DFT results

1. Pd3In [Pm-3m, no. 221]: HSEsol volume per atom 15.5 Å³ per atom
2. Ru4ZrGe3 [Im-3m, no. 229]: rev-vdW-DF2 volume per atom 14.8 Å³ per atom
3. TiNbCu [P4/nmm, no. 129]: PET-OMat-S (machine-learned potential) GH 35.23 GPa, Hill-averaged Young's modulus 97.26 GPa, elastic tensor component C11 177.4 GPa, elastic tensor component C12 123.8 GPa, elastic tensor component C13 100.3 GPa, elastic tensor component C33 215.1 GPa
4. ordered Sr0.5Ca0.5TiN2 [P4mm, no. 99]: PET-OMat-S (machine-learned potential) GH 48.43 GPa, Hill-averaged Young's modulus 128.8 GPa, elastic tensor component C11 178.2 GPa, elastic tensor component C12 150.1 GPa, elastic tensor component C13 74.08 GPa, elastic tensor component C33 193.8 GPa
5. zinc-blende BeO, (001)-plane biaxial strain: +3%, cell clamped out of plane: WC strain energy Es 18.07 meV/atom, direction-averaged in-plane stress σip (positive for tension) 13.12 GPa
6. AuSn2In [I-4m2, no. 119], same cell size and shape as AuAg2In: PET-OMat-S (machine-learned potential) (remark: without LO-TO splitting) ω_max(Γ) 199 cm-1
7. C7Ge4Si [P3m1, no. 156]: GGA-PBEsol volume per atom 11.0 Å³ per atom
8. InAl3Sb2P2 [P3m1]: r²SCAN volume per atom 26.1 Å³ per atom